| Crystal | Symmetry | System | Functional | Remark | Result |
|---|---|---|---|---|---|
| Zr2Mg | I4/mmm | - | r2SCAN+SOC | - | density of states within about 0.2 eV of the Fermi level 0.741 states/eV per atom; mean Fermi velocity 3.271 10⁵ m/s |
| NiAs-type BeTe | P63/mmc | - | OFR2 | - | density of states within about 0.2 eV of the Fermi level 0.170 states/eV per atom; mean Fermi velocity 5.303 10⁵ m/s; energy relative to the zinc blende structure 489.4 meV/atom |
| hexagonal LaZnSi | P-6m2 | - | PBEsol | - | density of states within about 0.2 eV of the Fermi level 0.886 states/eV per atom; mean Fermi velocity 2.869 10⁵ m/s; Drude plasma energy (mean over directions) 3.548 eV; Drude plasma energy (in the basal plane) 3.825 eV; Drude plasma energy (along c) 2.918 eV; resistivity times mean free path, ρλ (mean over directions) 15.62 10⁻¹⁶ Ω m² |
| TaNb3Mo3Al | R3 | - | HISS | - | density of states within about 0.2 eV of the Fermi level 0.499 states/eV per atom |
| cubic HfZnCuAl | F-43m | - | HISS | doubtful | density of states within about 0.2 eV of the Fermi level 0.261 states/eV per atom; mean Fermi velocity 6.671 10⁵ m/s |
| base-centered orthorhombic (BCO) NiTi | - | (001)-plane biaxial strain: -1.5% | PBEsol | - | density of states within about 0.2 eV of the Fermi level 0.713 states/eV per atom; mean Fermi velocity 2.080 10⁵ m/s; energy relative to the unstrained cell 3.826 meV/atom; mean in-plane stress, positive in tension -3.137 GPa |
| tetragonal ZrAgAl2 | P4/mmm | - | r2SCAN | - | density of states within about 0.2 eV of the Fermi level 0.359 states/eV per atom; mean Fermi velocity 6.217 10⁵ m/s |
| TiVSi | P4/nmm | +2% uniaxial strain along [100] | WC | - | density of states within about 0.2 eV of the Fermi level 0.535 states/eV per atom |
| rhombohedral HfNbMo3 | R3m | keeping the TaNbMo3 lattice | rev-vdW-DF2 | - | density of states within about 0.2 eV of the Fermi level 0.680 states/eV per atom |
| orthorhombic Sc2TiN | Immm | - | SG4 | - | density of states within about 0.2 eV of the Fermi level 0.833 states/eV per atom; mean Fermi velocity 2.272 10⁵ m/s |
| L12 Pt3Mg | - | - | r2SCAN+rVV10 | - | density of states within about 0.2 eV of the Fermi level 0.841 states/eV per atom; mean Fermi velocity 4.687 10⁵ m/s |
| A15 Zr3Hg | - | - | LDA | - | density of states within about 0.2 eV of the Fermi level 0.771 states/eV per atom |